With r2SCAN ΔSCF on r2SCAN+rVV10 geometries, we obtain for a surface W atom (bonded to 2 O and 10 W, and to N of the adsorbate; 1.1 Å below the adsorbate-free surface's top heavy atom) beside the adsorbed product of the step N2H4 → NHNH2* + H* (N2H4 dissociates at a bond to H) on O-covered W(110) (0.50 ML, threefold sites, 2×1) (at a coverage of 0.88/nm²) (remark: its lab check passed, but had no case like this; the product may have lower forms) a core-level W 4f7/2 binding energy (from the Fermi level, calibrated to one measured line) of 31.84 eV, a core-level W 4f7/2 binding-energy shift (relative to the substrate's own line) of 0.44 eV, an initial-state part of the W 4f7/2 shift (relative to the substrate's own line) of 0.53 eV and a final-state (screening) part of the W 4f7/2 shift (relative to the substrate's own line) of -0.09 eV.